Simulation summary

Crystal & Space group & Method & Remark & Heat of formation [eV atom⁻¹] \\
\hline
BeZnSn2As4 & I-4 & r2SCAN meta-GGA & - & -0.26 \\
Ti2NbCoIr2Al6 & Amm2, No. 38 & SCAN & doubtful: it includes the strain energy of another functional's geometry & -0.74 \\
Ca3CuAl3Ge2 & P-62m, No. 189 & DFT (PBEsol) & - & -0.51 \\
CaRhSn3 & I4mm & r2SCAN meta-GGA & - & -0.50 \\
Sc2RuCo3 & R-3m & MACE-MPA-0 (machine-learned potential) & - & -0.35 \\
Y2ZrIr3 & P-3m1, No. 164 & BLYP & doubtful: it includes the strain energy of another functional's geometry & -0.95 \\
RhNiCu6 & P4/mmm & MS2 & doubtful: it includes the strain energy of another functional's geometry & 0.06 \\
Li2Zn & Cmcm, No. 63 & OFR2 & - & -0.12 \\
Rh2ZnAl & P4/mmm, No. 123 & DFT (PBEsol) & - & -0.79 \\
HfInS2 & R-3m, No. 166 & HSE06 hybrid DFT & doubtful: it includes the strain energy of another functional's geometry & -1.25 \\
Sc3In2AlN6 & Amm2, No. 38 & DFT (PBEsol) & - & -1.09 \\
LiAuS & Cmcm, No. 63 & r2SCAN meta-GGA & doubtful: it relaxed to a cell whose proportions differ from the given one's by over 8% & -0.76 \\
H2AlCoO4 & Cm, No. 8 & optPBE-vdW & - & -1.82 \\
MgNbZn2 & Fm-3m, No. 225 & DFT (PBEsol) & - & 0.12 \\
InAl2AsPSb & C2 & DFT (PBEsol) & - & -0.26 \\
Rb2CdZnSb2 & P-6m2, No. 187 & DFT (PBEsol) & - & -0.34 \\